1. amorphous Ta2O5 surface with an OH density of 4.7 nm⁻², reaction O-H* + Hf(MeCp)2Me2 → O-Hf(MeCp)Me2* + MeCpH (Hf(MeCp)2Me2 = dimethylbis(methylcyclopentadienyl)hafnium), 1.27 nm² surface unit cell: r2SCAN+rVV10 (remark: not checked against measurements; one patch of a glass that a learned potential made; the slab has a lower form) reaction energy from the separated reactants to the adsorbed products -1.43 eV, overall reaction energy, separated reactants to separated products -0.73 eV, desorption energy E_des of the gas-phase product 0.70 eV